DFT results

DFT-PBEsol predicts that In3As2Sb (space group P3m1) (+1.5% uniaxial strain along [11-20], other dimensions held) has a mean distance to the nearest neighbour of 2.673 Å, a shortest distance from Sb to its first shell of neighbours of 2.776 Å and a longest distance from Sb to its first shell of neighbours of 2.830 Å.
DFT-PBEsol gives Al3InN4 (space group I4/mmm) (+2.4% uniaxial strain along [001], other dimensions held) a mean distance to the nearest neighbour of 2.082 Å, a shortest distance from In to its first shell of neighbours of 2.132 Å and a longest distance from In to its first shell of neighbours of 2.297 Å.
DFT-PBEsol predicts that trigonal ordered CdS0.5Te0.5 (space group #156) ((0001) biaxial strain, ε∥ = +3%, ε⊥ = 0) has a mean distance to the nearest neighbour of 2.641 Å, a shortest distance from Te to its first shell of neighbours of 2.800 Å and a longest distance from Te to its first shell of neighbours of 2.852 Å.
DFT-PBEsol gives rhombohedral InGaPAs (space group #160) (under uniaxial strain of +1.5% in the [0001] direction, other dimensions fixed) a mean distance to the nearest neighbour of 2.487 Å, a shortest distance from Ga to its first shell of neighbours of 2.459 Å and a longest distance from Ga to its first shell of neighbours of 2.464 Å.
DFT (LDA) gives tetragonal Ni2B (nickel boride) (space group #140) (lattice fixed to that of Fe2B) a mean distance to the nearest neighbour of 2.075 Å and a mean distance from the Ni site to its 15 nearest neighbours of 2.417 Å.
DFT-PBE predicts that monoclinic Nb-Mo-Cu-Al compound NbMoCu3Al3 (space group #6) (shear strain of +3% between the [100] and [010] directions) has a mean distance to the nearest neighbour of 2.633 Å, a shortest distance from Cu to its first shell of neighbours of 2.571 Å and a longest distance from Cu to its first shell of neighbours of 2.939 Å.
DFT-PBE gives LaYTi2O6 (space group Pm) (on the lattice of LaYSc2O6) a mean distance to the nearest neighbour of 2.070 Å and a mean distance from the Ti site to its first shell of neighbours of 2.139 Å.
DFT-PBEsol gives orthorhombic Sr2HfTiO6 (strontium hafnium titanium oxide) (space group #25) (under uniaxial strain of +2% in the [010] direction, other dimensions fixed) a mean distance to the nearest neighbour of 2.096 Å, a shortest distance from O to its first shell of neighbours of 1.838 Å and a longest distance from O to its first shell of neighbours of 2.103 Å.
DFT-PBE predicts that monoclinic Hf5Nb3N8 (hafnium niobium nitride) (space group #10) (under uniaxial strain of -1.5% in the [100] direction, other dimensions fixed) has a mean distance to the nearest neighbour of 2.202 Å, a shortest distance from N to its first shell of neighbours of 2.173 Å and a longest distance from N to its first shell of neighbours of 2.335 Å.
DFT-PBE predicts that trigonal Yb-Cr-Mn-Bi compound YbCrMnBi2 (space group #156) ((0001) biaxial strain, ε∥ = +3%, ε⊥ = 0) has a mean distance to the nearest neighbour of 2.904 Å, a shortest distance from Bi to its first shell of neighbours of 2.812 Å and a longest distance from Bi to its first shell of neighbours of 2.872 Å.
DFT-PBEsol predicts that monoclinic CoGe (space group C2/m) (+4.5% shear strain between [010] and [100]) has a mean distance to the nearest neighbour of 2.346 Å, a shortest distance from Co to its first shell of neighbours of 2.318 Å and a longest distance from Co to its first shell of neighbours of 2.712 Å.
DFT-PBEsol predicts that a sheet of ZrS2 (zirconium sulfide) (εyy = +4.8%, other strain components zero, y in-plane and ⊥ shortest lattice vector) has a mean distance to the nearest neighbour of 2.556 Å, a height between the outermost atoms of 2.814 Å, a shortest distance from S to its first shell of neighbours of 2.556 Å and a longest distance from S to its first shell of neighbours of 2.593 Å.
DFT-PBEsol predicts that a sheet of FeCoO4 (+3% biaxial strain in its plane) has a mean distance to the nearest neighbour of 1.871 Å, a height between the outermost atoms of 1.817 Å and a longest distance from O to its first shell of neighbours of 1.886 Å.
DFT-PBE gives a sheet of HfSSe a mean distance to the nearest neighbour of 2.599 Å, a height between the outermost atoms of 3.015 Å, a lattice constant a of 3.711 Å and a mean distance from the Hf site to its 6 nearest neighbours of 2.621 Å.
DFT-PBE gives hexagonal Ta-Sn compound Ta2Sn (space group #194) (lattice fixed to that of Ta2Ga) a mean distance to the nearest neighbour of 2.701 Å and a mean distance from the Sn site to its 11 nearest neighbours of 2.871 Å.
DFT-r2SCAN predicts that tetragonal Ag-In compound AgIn4 (space group #139) (lattice fixed to that of CuIn4) has a mean distance to the nearest neighbour of 3.045 Å and a mean distance from the Ag site to its 12 nearest neighbours of 3.036 Å.